Computed values

| crystal | symmetry | system | theory | peak τ-scaled power factor σS²/τ at 300 K [×10¹⁰ W/(m K² s)] | peak τ-scaled power factor σS²/τ at 600 K [×10¹⁰ W/(m K² s)] | peak τ-scaled power factor σS²/τ at 900 K [×10¹⁰ W/(m K² s)] |
|---|---|---|---|---|---|---|
| Sr2ZnAs2 | Cmc21 | electrons | HSE06 + spin-orbit coupling | 3.2 | 9.6 | 19 |